compound & symmetry & system & theory & remark & result \\
\hline
amorphous HfO2 with 6.7 OH per nm² & - & HfCl4 adsorbed on a full inhibitor layer of HCOOH (bound by HCOOH + OH* → CHO2* + H2O; 6.7 per nm²), less one molecule per cell,, 1.19 nm² cell, gas at 10 Pa & transition-state theory on optB88-vdW//r²SCAN+rVV10 & not checked against measurements; one patch of a glass that a learned potential made; with estimated vibrations & log10 of the equilibrium fractional coverage of the molecular (non-dissociated) precursor state at 250 °C, ignoring its reactions -2.0 \\
tantalum disilicide & #180 & Ge$_{\mathrm{Ta}}$ defect & DFT (r2SCAN) & not checked against measurements & E$_{sol}$(Ge), μ_Ge = E$_{bulk}$(Ge), μ_Ta = E$_{bulk}$(Ta) 5.29 eV \\
amorphous Si$_{3}$N$_{4}$ film surface with NH$_{2}$ and NH site densities of 4.3 and 4.3 nm⁻², respectively & - & reaction N-H* + MoO2Cl2 → N-MoO2Cl* + HCl at a full inhibitor layer of pivalic acid (bound by tBuCOOH + NH2* → C5H9O2* + NH3; 3.4 per nm²), supercell area of 1.16 nm² & optB88-vdW//r²SCAN+rVV10 & not checked against measurements; from a constrained structure, not a true saddle; its edge-sharing tetrahedra may be unusually reactive; one patch of a glass that a learned potential made; the slab has a lower form & ΔE‡ relative to the separated reactants 3.05 eV; barrier height measured from the adsorbed state 3.47 eV \\
thermal ALD of NiSi2 on Si-terminated NiSi2(111) from Ni(CO)4, then Si2H6 & - & doses: 10 Pa for 2 s then 100 Pa for 10 s, with 5 s purges & a mean-field microkinetic model on optB88-vdW//rev-vdW-DF2 (worse than guessing on published processes) & this model missed its lab check; growth from the precursor alone may be false; the model has no sink for the precursor's carbon, so any that stays limits growth; no sign that the precursor is stable & T$_{max}$ of the ALD window (temperature scan from 50 to 400 °C) 250 °C \\
(001) surface of θ (C2/m) Al2O3 & - & with water at a chemical potential of -1.0 eV from a free molecule's energy at 0 K, lowest termination found & r²SCAN+rVV10 & this method missed its lab check & surface energy 0.77 J/m² \\
near-interface Si dangling bond backed by three N, Si$_{3}$N$_{4}$ on the polar faces of Al$_{0.25}$Ga$_{0.75}$N & - & 5.1 Å into the amorphous Si3N4 from interface 2, the N face, (000-1), of Al0.25Ga0.75N against Si3N4, total charge 0, reaction: Si• + HF → Si-F + H & DFT (r2SCAN) & one path at one site in one model; the start was held apart, and is no minimum; a higher saddle may be missing; more than one step, with one saddle converged; the path dips below its start; only H's modes are counted; not checked against measurements & zero-point energy correction to the forward activation energy, with hydrogen -0.187 eV; ZPE(TS) − ZPE(initial state), D isotope -0.132 eV; zero-point contribution to the barrier of the back reaction with hydrogen 0.005 eV; zero-point energy correction to the reverse barrier for deuterium 0.004 eV; zero-point energy of the products minus that of the reactants, with hydrogen -0.193 eV; difference in zero-point energy between products and reactants, with deuterium -0.136 eV \\
outward hopping of atomic N at the W(110) facet & - & least strongly bound atom of the N adlayer (5.3 nm⁻², 3 per cell), from its lowest-energy site within 2.15 Å below the surface to its lowest-energy adsorption site, other adatoms remaining on the surface & r²SCAN+rVV10 on rescaled rev-vdW-DF2 geometries & not checked against measurements & overall classical barrier height (ZPE excluded) 0.93 eV \\
t-ZrO$_{2}$ (001) slab in vacuum (P42/nmc, 6 cation layers) & - & indices for (a, b, c) = (3.6, 3.6, 5.2) Å, 3 H$_{2}$O(ads) per 26 Å² on each side & HSE06 on r²SCAN+rVV10 geometries & not checked against measurements; the film left that phase as it relaxed, and what it became depends on the search & surface excess energy per unit area relative to the parent crystal and gaseous H$_{2}$O at 0 K, averaged over both sides -0.430 J/m^2; energy with respect to the bulk monoclinic (P21/c) phase and isolated H$_{2}$O at 0 K -20.4 meV per cation \\
beta-gallium oxide & - & Mn$_{\mathrm{Ga}}$ defect, charge 0, spin 2, on the Ga site with 6 O at a mean 2.00 Å, about C1 symmetry, nucleus: Ga with 6 O at 1.94 to 2.07 Å, 3.06 Å from the atom with the most spin, mean of 2 alike & DD-PBE0 on HSE06 geometries & the isotropic part lacks core polarization & Fermi contact term for ⁶⁹Ga 9.18 MHz; Ga-69 dipolar hyperfine constant A$_{dip}$ (A∥ = A$_{iso}$ + 2A_dip) 0.79 MHz \\
ordered Hf$_{0.5}$Zr$_{0.5}$O$_{2}$ & #4 & As$_{\mathrm{i}}$ defect, atomically ordered alloy & hybrid DFT (HSE06) & a lower state may be missing; an unsure finite-size correction; the host's gap may be too narrow; this method missed its lab check & transition level ε(+3/+5) measured from the VBM 2.17 eV; transition level ε(+3/+5) measured down from the CBM 3.58 eV \\
otherwise clean Si(001)-2×1 & - & reaction GeH2* → GeH* + H* (decomposition of an adsorbed fragment; the group's H moves to a surface Si atom that is bonded to its site) bridging neighbouring atoms of two dimers in one row (Si and Si), 2.36 nm² cell & r²SCAN+rVV10 & this method missed its lab check on barriers; a state with two lone dangling bonds may have a lower, spin-polarized form & activation energy E$_{a}$ 0.81 eV; reverse activation barrier E$_{a}$(rev) 0.94 eV \\
Ru(0001) slab with an ordered (2×2) overlayer of O adatoms in threefold hcp positions (¼ monolayer) & - & Cl atom (in ClP; bonded to P) of reacted PCl3 (split into ClP (on O and Ru) and 2 × Cl (on Ru)), adsorbed at an areal density of 0.99/nm² & r²SCAN ΔSCF on r²SCAN+rVV10 geometries & its lab check passed, but had no case like this; other products may be lower & chlorine 2p3/2 electron binding energy below the Fermi level after calibration against a single experimental peak 198.57 eV \\